Simulation summary

According to r2SCAN meta-GGA, In2NiY6 (P-62m) has a lattice parameter a of 8.735 Å and a lattice parameter c of 3.770 Å.
According to r²SCAN-L, the (110) Pd4Ti surface (I4/m) (8.7 Å film) (remark: doubtful: it includes the strain energy of another functional's geometry) has an E_surf of 1.60 J/m².